Computed values

Ca6VO8 (space group Fm-3m), Y substituting for Ca, 1 in 12 | rev-vdW-DF2+U | spin polarisation near the Fermi level 100 % | net spin magnetization integrated over the cell 3.001 μ_B | maximum spin magnetic moment on a single atom 1.444 μ_B
Heusler FeCo2Ge | vdW-DF-cx (remark: doubtful) | spin polarisation near the Fermi level -67.23 %
EuCuGa3(100) slab (space group I4mm), 6.3 Å film | DFT-HSE06 (remark: not the ground state) | spin polarisation near the Fermi level 1.13 % | maximum spin magnetic moment on a single atom 6.971 μ_B
FeNi6(10-11) slab (space group R-3), 4.1 Å film | HLE17 (remark: doubtful) | spin polarisation near the Fermi level -78.79 %